Simulation summary

Sc2InN3 in Immm, at 2 GPa by PBE → lowest optical phonon at the zone centre (negative if imaginary) 133.0 cm⁻¹, mean electronic relative permittivity 9.506, long-wavelength refractive index (mean over directions) 3.083
Sn3STe2 in P-3m1, -2% uniaxial strain along [0001] by SevenNet-0 (machine-learned potential) → lowest optical phonon at the zone centre (negative if imaginary) -56.69 cm⁻¹
WO3 in Pm-3m, -1% biaxial strain in the (110) plane by PBEsol → lowest optical phonon at the zone centre (negative if imaginary) -269.7 cm⁻¹
D03 Fe3Si by PBEsol → lowest optical phonon at the zone centre (negative if imaginary) 261.7 cm⁻¹
ordered Sn0.5Ge0.5O2 in Cmmm, +3% biaxial strain in the (010) plane by CHGNet 0.3.0 (machine-learned potential) → lowest optical phonon at the zone centre (negative if imaginary) 111.4 cm⁻¹
ZrTi3Si2Ge2 in Pm by PET-OMAD-S (machine-learned potential) → lowest optical phonon at the zone centre (negative if imaginary) 130.2 cm⁻¹
ZnO in P6422 by PET-MAD-S 1.6 (machine-learned potential) → lowest optical phonon at the zone centre (negative if imaginary) -26.89 cm⁻¹
Cu3Au-type PdAu3, -3% uniaxial strain along [001] by EAM (force field) → lowest optical phonon at the zone centre (negative if imaginary) 77.84 cm⁻¹